DFT results

- AuCo<sub>2</sub>Sc<sub>4</sub>, (0001) surface slab, about 14 Å thick (on the ordered crystal's own axes), with Y for the outermost Sc: hybrid DFT (HSE06) mean density of states in a window of roughly ±0.2 eV centred on E<sub>F</sub> 0.453 states/eV per atom
- tetragonal Ni<sub>2</sub>SrSi<sub>2</sub>(1 0 1) slab (I4/mmm), 3.7 Å film: DFT (LDA) (remark: doubtful) mean density of states in a window of roughly ±0.2 eV centred on E<sub>F</sub> 0.582 states/eV per atom
- tetragonal NiZrGe(1 0 0) slab (P4/nmm), 13.3 Å film: DFT (r2SCAN) mean density of states in a window of roughly ±0.2 eV centred on E<sub>F</sub> 0.684 states/eV per atom
- orthorhombic AlAg<sub>2</sub>Sc<sub>2</sub>(1 1 0) slab (Cmmm), 8.4 Å film: vdW-DF3-opt1 mean density of states in a window of roughly ±0.2 eV centred on E<sub>F</sub> 0.969 states/eV per atom
- cubic GaCoMnNb(1 1 0) slab (F-43m), 10.4 Å film: DFT (r2SCAN) mean density of states in a window of roughly ±0.2 eV centred on E<sub>F</sub> 0.769 states/eV per atom, near-E<sub>F</sub> spin polarization -23.90 %, maximum atom-resolved spin moment 3.714 Bohr magnetons
- tetragonal Zn<sub>2</sub>Au<sub>4</sub>Ce (I4/mmm): DFT-PBEsol mean density of states in a window of roughly ±0.2 eV centred on E<sub>F</sub> 1.286 states/eV per atom, near-E<sub>F</sub> spin polarization 53.17 %, maximum atom-resolved spin moment 0.462 Bohr magnetons
- monoclinic CoTa<sub>2</sub>Si<sub>2</sub>(1 0 0) slab (C2/m), 4.2 Å film: DFT (r2SCAN) mean density of states in a window of roughly ±0.2 eV centred on E<sub>F</sub> 0.776 states/eV per atom
- AlTiSiN (P63mc), (11-20) surface, 7.1 Å film: DFT (r2SCAN) (remark: doubtful: the cells may differ in a second way, such as a distortion that only some of them made, so their differences needn't come from the stated change) mean density of states in a window of roughly ±0.2 eV centred on E<sub>F</sub> 0.406 states/eV per atom